Calculated properties

With r2SCAN, we obtain for trigonal Hf3O (P-31c, No. 163) a volume of 17 Å³ per atom.
Calculations on orthorhombic RuW3Ni2Cu2Al8 (Fmmm, No. 69) with BEEF-vdW yield a volume of 14 Å³ per atom.